First-principles data

r²SCAN predicts that La2Mg4RuPt (space group Amm2) has a free-carrier plasma frequency of 2.77 eV, a root-mean-square Fermi velocity of 3.33 ×10⁵ m/s, a bulk resistivity × electron mean free path of 24.0 ×10⁻¹⁶ Ω m², a minimum plasma frequency of 1.82 eV, a ħω_p (max) of 3.61 eV and a ρ × λ (best axis) of 13.9 ×10⁻¹⁶ Ω m².